Relaxed structures from a DFT study of these cases:
- bulk wurtzite ZnO; stress-free
- bulk CsCl-type RhAl; stress-free
- a shorted capacitor of wurtzite ZnO (0001) between RhAl(110) electrodes; 8 cation planes thick, CsCl-type RhAl strained to fit the film, abrupt single-domain model

They can include metastable forms, forms that only their symmetry keeps from distorting, and reference structures, such as a clean host or a free molecule. Many lattices were held, and may come from another functional. Learned potentials proposed many of the starting structures, and made any amorphous part.

A periodic stack of film and electrode (20 Al, 40 O, 20 Rh and 40 Zn atoms), relaxed in r2SCAN+rVV10 with its third lattice vector free:
120
Lattice="0 5.5898 0 -8.0682 2.7949 0 3.5923 1.3794 32.3081" pbc="T T T"
Zn -1.619 2.632 0.37
O -3.248 5.609 1.841
O 0.019 5.61 1.841
O -4.811 2.815 1.89
O -6.487 5.612 1.896
O -1.616 2.786 2.234
Zn -6.444 3.741 2.543
Zn -4.852 6.537 2.547
Zn -1.614 0.835 2.629
Zn -3.275 3.794 2.64
Zn 0.04 3.795 2.64
O -6.447 3.734 4.509
O -4.832 6.53 4.512
O -3.241 3.753 4.589
O 0.029 3.753 4.589
O -1.604 6.498 4.578
Zn -4.85 2.793 5.198
Zn -1.605 2.802 5.166
Zn -6.429 5.586 5.197
Zn -3.236 5.613 5.235
Zn 0.028 5.613 5.237
O -1.607 2.805 7.141
O -4.841 2.8 7.158
O -6.441 5.593 7.158
O -3.224 5.607 7.186
O 0.015 5.606 7.188
Zn -6.44 3.739 7.83
Zn -3.219 3.732 7.792
Zn 0.006 3.73 7.796
Zn -4.84 6.534 7.823
Zn -1.604 6.542 7.811
O -6.45 3.735 9.787
O -3.227 3.732 9.756
O 0.001 3.735 9.76
O -4.841 6.531 9.779
O -1.611 6.531 9.773
Zn -4.831 2.803 10.422
Zn -1.614 2.807 10.407
Zn -6.458 5.604 10.417
Zn -3.224 5.592 10.407
Zn -0.001 5.595 10.416
O -4.837 2.801 12.381
O -1.618 2.809 12.367
O -6.455 5.604 12.375
O -3.231 5.594 12.369
O -0.004 5.595 12.379
Zn -6.453 3.739 13.008
Zn -3.227 3.737 13.029
Zn -0.004 3.728 13.022
Zn -4.838 6.526 13.027
Zn -1.623 6.535 13.006
O 1.608 0.955 14.967
O -3.238 3.737 14.99
O -0.007 3.717 14.983
O -4.841 6.531 14.989
O -1.624 6.544 14.965
Zn -1.627 2.806 15.647
Zn 1.616 2.809 15.644
Zn -3.221 5.601 15.633
Zn -0.009 5.598 15.571
Zn -4.862 8.399 15.627
O -0.01 5.57 17.518
O -1.658 2.809 17.616
O 1.633 2.808 17.615
O -3.179 5.605 17.591
O -4.907 8.397 17.584
Zn -3.305 3.741 18.309
Zn -0.013 3.73 18.318
Zn -4.79 6.532 18.31
Zn -1.551 6.532 18.279
Zn 1.533 6.529 18.273
Al -2.052 2.494 20.633
Al 1.974 2.496 20.614
Al -2.056 5.234 20.682
Al 1.981 5.235 20.688
Rh -0.038 6.657 20.709
Rh -4.088 3.87 20.803
Rh -4.058 6.66 20.812
Rh -0.037 3.867 20.866
Al -0.038 2.454 22.866
Al -4.071 5.263 22.881
Al -0.038 5.281 22.882
Rh -2.051 6.666 22.946
Rh 1.975 6.666 22.949
Al -4.072 8.062 22.883
Rh -2.056 3.867 22.983
Rh 1.982 3.865 22.985
Al 1.98 2.469 25.142
Rh -4.069 3.869 25.074
Rh -0.041 3.863 25.072
Al -2.053 5.265 25.133
Al 1.98 5.264 25.125
Rh -4.062 6.658 25.07
Rh -0.042 6.666 25.069
Al -2.054 8.058 25.136
Al -0.034 5.259 27.2
Rh 1.976 6.659 27.246
Al -4.077 8.053 27.201
Al -0.034 2.476 27.258
Rh -2.057 3.865 27.289
Rh 1.978 3.865 27.256
Al -4.076 5.269 27.254
Rh -2.054 6.659 27.288
Rh -4.133 3.827 29.257
Rh -0.009 3.927 29.286
Rh 0.015 6.624 29.257
Rh -4.107 6.716 29.281
Al -2.172 5.253 29.731
Al -1.945 8.05 29.73
Al 1.975 2.46 29.802
Al 1.98 5.252 30.258
O -2.668 5.146 31.576
O -1.453 7.94 31.577
O 1.975 2.339 31.684
O 0.639 5.086 31.664
O 3.314 5.084 31.671
Zn -4.37 4.195 32.155
Zn -1.073 4.187 32.245
Zn 0.249 6.993 32.153
Zn -3.041 6.982 32.252
